Calculated properties

r²SCAN gives the (21-31) surface plane of NaSrSb in P-62m (remark: may be polar) a γ_surf of 0.7 J m-2.